Simulation summary

Compound  Case  Theory  Remark  ΔE_ads for the molecularly adsorbed state (negative = stable) [eV]
a-Ta₂O₅ with a surface OH coverage of 4.7 per nm²  tricarbonyl(cycloheptatriene)molybdenum adsorbed, simulation cell cross-section 1.27 nm²  ωB97M-V//r²SCAN+rVV10  not checked against measurements; one patch of a glass that a learned potential made; the slab has a lower form  -1.43